Computed values

With RPA@r2SCAN, we obtain for cubic GaOSc$_{3}$ (space group Pm$\bar{3}$m) a formation energy of -1.56 eV atom⁻¹.